- Os3Pr2 (space group Immm): r²SCAN+rVV10 volume 22 Å^3/atom